Calculated properties

Calculations on Ga1 Zr2 (I4/mcm) with B3LYP yield a magnetization M of 0.0 μ_B/atom. Calculations on Fe2VSn (Fm-3m) with PBE0 (remark: in its own antiferromagnetic order) yield a magnetization M of 0.0 μ_B/atom.